crystal & symmetry & system & method & remark & result \\
\hline
MgZn2BeTe4 & Pmn21 & - & r²SCAN+rVV10 & - & energy of formation -0.6 eV/atom \\
K$_{2}$S & Amm2, #38 & substitutional P on the S site & the study of a defect (r²SCAN+rVV10, against HSE06's band edges) & - & dopant's formation energy in mid-gap 0.94 eV \\
ordered LiGa$_{0.25}$Al$_{0.75}$TeSe & P1, #1 & (0 1 0) face, against: water & r²SCAN+rVV10 & - & semilocal ionisation energy 5.93 eV; semilocal electron affinity 3.46 eV \\
ordered Hf$_{0.5}$Zr$_{0.5}$O$_{2}$ & P2$_{1}$/c, #14 & - & r²SCAN & - & density 7.91 g/cm³; energy above competing phases 10 meV/atom; cohesive energy 7.66 eV/atom \\
In$_{4}$CuPd$_{3}$ & Im$\bar{3}$m, #229 & - & r²SCAN+rVV10 & - & volume 17 Å³/atom \\
Sc$_{2}$Mn$_{6}$O$_{9}$ & P$\bar{3}$1m, #162 & - & HSE06 & - & volume 11 Å³/atom \\
Hf$_{4}$Y$_{2}$BaSe$_{12}$ & C2/m, #12 & - & r²SCAN+rVV10 & - & bulk modulus 34 GPa \\
Sc2TeS2 & Fddd & (100) surface & r²SCAN & - & surface energy 0.5 J/m2 \\
ordered Hf$_{0.375}$Zr$_{0.625}$N & R$\bar{3}$m, #166 & - & r²SCAN & - & density 9.63 g/cm³; energy above competing phases 41 meV/atom; cohesive energy 7.29 eV/atom; states at Fermi level 0.30 per eV per atom \\
PtFe$_{3}$ & Pm$\bar{3}$n, #223 & (2 1 0) face & r²SCAN & - & work function 4.5 eV \\
SrBe2WN4 & P31c & - & r²SCAN & - & net moment 0.0 μB/atom \\
PtRuSbTe3 & P21 & (001) surface, slab: large & r²SCAN & - & adsorption energy of NH3 by r2SCAN -1.06 eV \\
Ta$_{4}$CN$_{3}$H$_{3}$ & P$\bar{6}$m2, #187 & - & r²SCAN & - & energy of formation -0.5 eV/atom \\
V$_{3}$NaN$_{4}$ & P$\bar{3}$m1, #164 & - & r²SCAN & - & density 5.12 g/cm³; energy above competing phases 186 meV/atom; cohesive energy 5.23 eV/atom; states at Fermi level 0.29 per eV per atom \\
CaTi3O7 & Pnma & - & HSE06 & - & calculated band gap 4.6 eV \\
MoSc$_{2}$Si$_{2}$ & C2/m, #12 & - & r²SCAN & - & bulk modulus 118 GPa \\
NiGe$_{2}$ & P4/mbm, #127 & (1 1 1) face, nonmagnetic calculation & r²SCAN & - & surface energy 0.8 J/m2 \\
Cd2Al4Cr6Te15 & P31m & - & r²SCAN+rVV10 & the magnetic order is undecided & largest atomic moment 3.60 μB; magnetisation 0.33 T; size of the spin polarisation at Fermi level 100 %; lead of parallel spins over the best other order 0.0 meV per magnetic atom \\
PbBaSeIF & P4/nmm, #129 & - & optB86b-vdW & - & net moment 0.0 μB/atom \\
Ti15Sn4WO40 & P1 & - & r²SCANh & - & calculated band gap with spin-orbit coupling 1.12 eV; energy above competing phases 39 meV/atom \\
W$_{2}$Rb$_{6}$O$_{9}$ & I4/m, #87 & - & r²SCAN & - & density 4.56 g/cm³; energy above competing phases 56 meV/atom; cohesive energy 4.85 eV/atom \\
Au$_{3}$Cu$_{6}$Si & C2/m, #12 & (0 0 1) face, slab: large & BEEF-vdW, on RPBE's structures & - & adsorption energy of H by BEEF-vdW 0.25 eV; adsorption energy of O by BEEF-vdW 1.75 eV; adsorption energy of H less that of O by BEEF-vdW -1.50 eV \\
KBi2 & P4/nmm & (001) surface & r²SCAN+rVV10 & - & work function 1.9 eV \\
ordered CdTe$_{0.5}$Se$_{0.25}$S$_{0.25}$ & Pm, #6 & - & r²SCAN+rVV10 & - & energy of formation -0.6 eV/atom \\
RuMgNa$_{2}$H$_{6}$ & Fm$\bar{3}$m, #225 & - & HSE06 & - & calculated band gap 2.7 eV \\
Hf$_{5}$BN$_{4}$ & I4/m, #87 & - & r²SCAN & - & bulk modulus 255 GPa \\
Rb2TeBrClF4 & P-1 & - & r²SCAN & - & energy of formation -2.2 eV/atom \\
WMgSiN$_{4}$ & I$\bar{4}$, #82 & - & r²SCAN & - & shear modulus 57 GPa; Young's modulus 147 GPa \\
B$_{3}$AsP$_{2}$ & Cmc2$_{1}$, #36 & - & HSE06+D3 & - & energy of formation -0.4 eV/atom \\
Al$_{2}$Ru$_{2}$Si & I4/mmm, #139 & (1 1 0) face & r²SCAN & - & surface energy 1.6 J/m2 \\
CuIrNd$_{2}$ & P2$_{1}$/m, #11 & - & r²SCAN & - & density 9.71 g/cm³; energy above competing phases -13 meV/atom; states at Fermi level 0.67 per eV per atom \\
Y2Si2O7 & P2/c & - & HSE06 & - & calculated least direct gap 7.01 eV \\